As3 Ga1 In3 N1 in P3m1 was studied in PET-OMat-S (machine-learned potential), where its softest optical mode frequency at q = 0 (negative if unstable) equals 33.88 cm^-1. Within PET-OMAD-S (machine-learned potential), Pt2Si in I4/mmm (+1.2% biaxial strain in the (100) plane) is found to have a softest optical mode frequency at q = 0 (negative if unstable) of 153.1 cm^-1. PtZn3 in P-6m2 was studied in optB88-vdW, where its softest optical mode frequency at q = 0 (negative if unstable) equals 64.05 cm^-1. Hf1 Sc1 Zr2 in P4/mmm was studied in HSE, where its softest optical mode frequency at q = 0 (negative if unstable) equals -72.67 cm^-1.